First-principles data

formula  system  functional  remark  result
reaction Rh(acac)(cod)* → Rh(cod)* + acac* on Rh(111) precovered with 15.9 Zn per nm²  1.57 nm² cell, acac: acetylacetonate, cod: 1,5-cyclooctadiene  harmonic transition-state theory on RPBE//rev-vdW-DF2  may be too fast, as any rise to the separated fragments isn't counted  common logarithm of the reaction probability per molecule striking the surface from the gas at 300 °C -18.8
Cl loss from Ta(CH$_{3}$)$_{3}$Cl$_{2}$* to give Ta(CH$_{3}$)$_{3}$Cl* and Cl* on the Al-terminated (110) facet of Al$_{3}$Ta already carrying 17.9 Ta adatoms per nm²  periodic surface cell of 1.4 square nanometres  harmonic transition-state theory on RPBE//rev-vdW-DF2  may be too fast, as any rise to the separated fragments isn't counted  common logarithm of the reaction probability per molecule striking the surface from the gas at 300 °C 0.0
SiH$_{3}$SiH$_{2}$SiH$_{2}$–H bond-breaking step Si$_{3}$H$_{8}$* → SiH$_{3}$SiH$_{2}$SiH$_{2}$* + H* on Si-terminated t-MoSi$_{2}$(112) with 1.8 C$_{6}$H$_{6}$ nm⁻² preadsorbed  periodic surface cell of 1.65 square nanometres  harmonic transition-state theory on rev-vdW-DF2  this method missed its lab check on clean surfaces' barriers; any barrier to entering the layer is left out  log₁₀ of the reaction probability per gas-surface collision at 300 °C, without blocking by the layer -5.0
the reaction Si2Cl6* → SiCl2SiCl3* + Cl* on Ni-terminated δ-Ni2Si(100) (axes b < a < c) precovered with 1.9 PF3 per nm²  1.05 nm² cell  harmonic transition-state theory on r2SCAN+rVV10//rev-vdW-DF2  the same calculation in rev-vdW-DF2 missed its lab check on clean surfaces' barriers; any barrier to entering the layer is left out; may be too fast, as any rise to the separated fragments isn't counted  log₁₀ of the reaction probability per gas-surface collision at 300 °C, without blocking by the layer 0.0